Ni2Pt3Ru4 (C2/m) by DFT (r2SCAN) -> volume-specific absorption cross-section σ_abs/V of a small sphere in H₂O (400–700 nm) 6.5 μm²/μm³, volume-specific absorption cross-section σ_abs/V of a small sphere in H₂O (700–1350 nm) 1.5 μm²/μm³
Ca3Ga4 (Immm) by DFT (r2SCAN) -> volume-specific absorption cross-section σ_abs/V of a small sphere in H₂O (400–700 nm) 21 μm²/μm³, volume-specific absorption cross-section σ_abs/V of a small sphere in H₂O (700–1350 nm) 7.7 μm²/μm³
Mg4PtY (Pmma) by DFT (r2SCAN) -> volume-specific absorption cross-section σ_abs/V of a small sphere in H₂O (400–700 nm) 22 μm²/μm³, volume-specific absorption cross-section σ_abs/V of a small sphere in H₂O (700–1350 nm) 4.4 μm²/μm³
B2CoMnY (I-4m2) by DFT (r2SCAN) -> volume-specific absorption cross-section σ_abs/V of a small sphere in H₂O (400–700 nm) 16 μm²/μm³, volume-specific absorption cross-section σ_abs/V of a small sphere in H₂O (700–1350 nm) 5.3 μm²/μm³
TaNb12Pt3 (Pmmm) by DFT (r2SCAN) -> volume-specific absorption cross-section σ_abs/V of a small sphere in H₂O (400–700 nm) 10 μm²/μm³, volume-specific absorption cross-section σ_abs/V of a small sphere in H₂O (700–1350 nm) 2.9 μm²/μm³
Ca2Ni3PdSn4 (P-4m2) by DFT (r2SCAN) -> volume-specific absorption cross-section σ_abs/V of a small sphere in H₂O (400–700 nm) 28 μm²/μm³, volume-specific absorption cross-section σ_abs/V of a small sphere in H₂O (700–1350 nm) 5.5 μm²/μm³
NbRh4Zr5 (P4/mmm) by DFT (r2SCAN) -> volume-specific absorption cross-section σ_abs/V of a small sphere in H₂O (400–700 nm) 17 μm²/μm³, volume-specific absorption cross-section σ_abs/V of a small sphere in H₂O (700–1350 nm) 4.4 μm²/μm³
C2NS3Zr6 (C2/m) by DFT (r2SCAN) -> volume-specific absorption cross-section σ_abs/V of a small sphere in H₂O (400–700 nm) 22 μm²/μm³, volume-specific absorption cross-section σ_abs/V of a small sphere in H₂O (700–1350 nm) 5.0 μm²/μm³
AuLa8Sn2 (C2/m) by DFT (r2SCAN) -> volume-specific absorption cross-section σ_abs/V of a small sphere in H₂O (400–700 nm) 18 μm²/μm³, volume-specific absorption cross-section σ_abs/V of a small sphere in H₂O (700–1350 nm) 4.8 μm²/μm³
Au4In2La (I4/mmm) by DFT (r2SCAN) -> volume-specific absorption cross-section σ_abs/V of a small sphere in H₂O (400–700 nm) 15 μm²/μm³, volume-specific absorption cross-section σ_abs/V of a small sphere in H₂O (700–1350 nm) 3.9 μm²/μm³
Sc2MgPd (P4/mmm) by DFT (r2SCAN) -> volume-specific absorption cross-section σ_abs/V of a small sphere in H₂O (400–700 nm) 28 μm²/μm³, volume-specific absorption cross-section σ_abs/V of a small sphere in H₂O (700–1350 nm) 7.5 μm²/μm³
Pt4Zn3In (I4/mmm) by DFT (r2SCAN) -> volume-specific absorption cross-section σ_abs/V of a small sphere in H₂O (400–700 nm) 20 μm²/μm³, volume-specific absorption cross-section σ_abs/V of a small sphere in H₂O (700–1350 nm) 5.8 μm²/μm³